DFT results

Formula  Space group  Case  Method  Remark  Result
a free-standing (111) film of 4 cation layers cut from brookite (Pbca) TiO2  -  indexed on a 9.2 × 5.4 × 5.1 Å cell, with 4 HF taken up on each face per 74 Å² cell  r²SCAN+rVV10  the same calculation in HSE06 missed its lab check; sensitive to the arrangement of H; the k-mesh can miss a band edge  ionization energy (IE) from the bulk VBM to the mean vacuum level of the two faces 8.09 eV
α-cristobalite SiO2(101) with 4.9 Q³ silanols/nm²  -  N atom (in H3N2Ni; bonded to 2 H, N and Ni) of the adsorbed product of the step O-Ni(acac)* + N2H4 → O-Ni(NHNH2)* + Hacac (earlier: Ni(acac)2 binds at O-H and loses acac as Hacac), θ = 0.61 nm⁻²  PBEsol ΔSCF on r²SCAN+rVV10 geometries  not checked against measurements; the product may have lower forms  N 1s binding energy shift relative to N bonded to 2 H and N in gas-phase N2H4 2.01 eV
zinc blende AlAs  -  Si replacing Al, q = +1, point group Td  PBEsol at r²SCAN's lattice  -  ⟨d(Si–As)⟩ (defect Si, 4 neighbors, 64-site cell, 1 k-point) 2.397 Å
polar Pca2₁ phase of Hf0.5Zr0.5O2 with 12.5 cat.% Y and compensating vacancies on 3.12% of O sites  -  lattice-matched to the polar phase's (111) plane under 0% biaxial strain, own minimum-energy orientation, cation disorder from a single Hf14Zr14Y4O62 SQS  PBEsol  not checked against measurements  shortest edge length of the pseudo-cubic unit cell 5.080 Å; intermediate pseudocubic lattice parameter 5.126 Å; maximum pseudocubic lattice parameter 5.238 Å
cubic NiSi2 (nickel silicide)  Fm-3m  Nb replacing Si, chemical potentials bounded by the elemental phases or spontaneous vacancy formation, competing compounds not considered  PBEsol on r²SCAN geometries  not checked against measurements  Nb impurity formation energy in the Ni-rich limit, referenced to bulk Nb 0.15 eV; Nb impurity formation energy in the Si-rich limit, referenced to bulk Nb 0.83 eV
cubic Y2O3  Ia-3  Zr replacing Y complexed with Si replacing Y, charge +1, spin 1/2, on the Y site with 6 O at a mean 2.28 Å and the Y site with 6 O at a mean 2.28 Å, about C1 symmetry, nucleus: O with 4 Y at 2.24 to 2.31 Å, 4.25 Å from the atom with the most spin  r²SCAN on HSE06 geometries  this charge is never the stable one  ¹⁷O quadrupolar coupling constant CQ -1.02 MHz; Voronoi atomic spin population ρ 0.043 electrons
β-Si3N4(0001) substrate with reactive-site densities of 6.0 NH2/nm² and 6.0 NH/nm²  -  reaction N-H* + AlCl3 → N-AlCl2* + HCl (first ligand exchange), surface cell area 1.50 nm²  RPBE//r²SCAN+rVV10  r2SCAN+rVV10 missed its lab check on barriers; the saddle may be that of another motion  Ea, largest rise from a local minimum to a saddle point 1.52 eV; transition-state energy relative to the separated reactants 0.17 eV
amorphous InGaZnO4 (cooled at 3 K/ps)  -  Ga atom (bonded to 4 O; 3.47 Å from the defect) at an O vacancy (charge 0; the missing O was bonded to 1 In, 1 Ga and 1 Zn; nearest metals Ga at 1.6 Å, Zn at 1.6 Å, In at 1.9 Å, Ga at 3.5 Å and Ga at 3.6 Å)  HSE06 on r²SCAN geometries  such values missed their lab check; a learned potential made the glass  ⁷¹Ga NMR quadrupolar coupling parameter C_Q 19.6 MHz
interstitial Ru in amorphous ZrSiO4  -  +3 charge state, Fermi level at the middle of the gap, averaged over supercells using the most stable site in each  HSE06 on r²SCAN geometries  not checked against measurements; a learned potential made the glass  E_sol vs. isolated Ru atom -2.98 eV
amorphous In-Ga mixed oxide with a molar In-to-Ga ratio of 1:5  -  O atom (bonded to 3 Ga; 2.98 Å from the defect) at interstitial H (charge -1; as a hydroxyl; nearest metals Ga at 2.2 Å, Ga at 2.4 Å, In at 2.7 Å, In at 3.0 Å and Ga at 3.2 Å)  r2SCAN  not checked against measurements; a learned potential made the glass; metals trap two of the electrons, and in HSE06 such forms are almost never as stable as charge +1; includes a lasting rearrangement of the glass; without the cell's charged background, about 0.2 eV higher per unit of positive charge; with the core hole its sign may differ  initial-state contribution to the O 1s binding energy shift from the average over O atoms in the defect-free film -0.20 eV; defect-induced initial-state shift in the O 1s binding energy of the same atom 0.15 eV
Ti72N18O10 in amorphous form  -  liquid-quenched  r²SCAN on PBEsol geometries  a learned potential made the glass  density of states at the Fermi level 0.77 states/(eV atom)
Zr diffusion along the Σ13 (320)[001] symmetric tilt grain boundary in fcc Cu  -  -  RPBE  the same calculation in r2SCAN missed its lab check  E_seg relative to the most stable bulk Cu site (negative = bound) -1.04 eV
Sn-doped monoclinic Hf0.5Zr0.5O2 (P21/c) with 6.25% of cation sites substituted  -  lattice-matched to the polar phase's (001) plane under +2% biaxial strain, own minimum-energy orientation, cation disorder from a single Hf15Zr15Sn2O64 SQS  PBEsol  not checked against measurements  total energy relative to the ferroelectric orthorhombic (Pca2_1) film -80.1 meV per formula unit
organosilicate glass (SiCOH) with CH2 as a quarter of its bridges (modelled as Si32C16O48H32)  -  reaction Si-O + H2S → Si-SH + H-O of one molecule with one Si-O bond, at one 1.64 Å bond picked for a low transition state, with the attacked Si bonded to 3 O and 1 C, and the leaving O to 2 Si at an angle of 135° to the bond  r²SCAN+rVV10  barely checked against measurements; the glass is a bond-switching model; probably about 0.2 eV too low, to judge by coupled cluster on molecules  transition-state energy relative to the gas-phase molecule and pristine glass 1.43 eV; activation energy relative to the molecule's lowest-energy state next to the bond 1.59 eV
amorphous ZrSiO4  -  one Ar atom, at one cell's lowest site, centred 2.42 Å from the nearest atom of the undisturbed glass, closest contact Ar to O 2.65 Å  rev-vdW-DF2 on r²SCAN+rVV10 geometries  not checked against measurements; a learned potential made the glass  solution energy E_sol (gas-phase reference, negative = bound) 0.62 eV
orthorhombic HfO2 (hafnium oxide)  Pca2_1  As replacing O, 4a Wyckoff site, 3 Hf + 1 O neighbours at a mean 2.21 Å, growth conditions most favourable to the defect, Δμ_As = -0.22 eV, Δμ_O = -4.64 eV  r²SCAN with HSE06 band edges  an unsure finite-size correction; not checked against measurements  formation energy at the VBM for charge state +7 -10.59 eV; formation energy at the VBM for charge state +6 -8.16 eV